Computed values

compound, space group, method, volume [Å³ per atom]
Ba4SnPbO8, "P2/m, monoclinic", MACE-MPA-0 (machine-learned potential), 18.1
PtCu3, "P2/m, monoclinic", LDA, 12.0
Zn4SeS3, "P-43m, cubic", PBEsol, 20.0
L12 Pd3Pt, "Pm-3m, cubic", PBEsol, 14.6
Mg2CdSe2S, "Cmc2_1, orthorhombic", LDA, 25.2
Co3NiAl4, "Im-3m, cubic", PET-OMat-S (machine-learned potential), 11.7
Si3Ge2C7, "Cm, monoclinic", r2SCAN, 11.3
Na2Pb7, "P-3m1, trigonal", r2SCAN, 33.5